Compound & Space group & System & Method & Result \\
\hline
Ta-W-Ni compound Ta$_2$W$_3$Ni$_4$ & I4mm, No. 107 & - & r2SCAN meta-GGA & bulk modulus B$_0$ 263 GPa \\
Al3RuO6 & R-3c & (10-11) surface & r2SCAN meta-GGA & surface energy σ 1.80 J/m^2 \\
silver oxide (Ag$_3$O) & P-31m, No. 162 & (2-1-11) facet & r2SCAN meta-GGA & work function 4.96 eV \\
molybdenum diphosphide (MoP$_2$) & Pm, No. 6 & - & r2SCAN meta-GGA & enthalpy of formation -0.39 eV atom⁻¹ \\
YScMg7Sn & P4/mmm & - & r2SCAN meta-GGA & shear modulus 21 GPa; elastic modulus 55 GPa \\
AgRu2O4 & Pnma & - & r2SCAN meta-GGA & maximum on-site magnetic moment 0.83 Bohr magnetons; μ$_{0M}$ 0.00 T; abs(P(E$_F$)) 0.00 %; energy of the lowest non-ferromagnetic order relative to the ferromagnetic state -18 meV per magnetic atom \\
Ca-Cu-Al compound CaCu$_3$Al$_2$ & P6/mmm, No. 191 & (11-20) facet & the study of adsorption in HSE06+D4 (starting from r2SCAN's structures) & HSE06-D4 E$_{ad}$ of H -0.44 eV; HSE06-D4 E$_{ad}$ of N -1.07 eV; HSE06-D4 adsorption energy of H relative to that of N 0.63 eV \\
magnesium hafnium oxide (Mg$_6$HfO$_8$) & Fm-3m, No. 225 & - & r2SCAN meta-GGA & volume 10.5 Å³/atom \\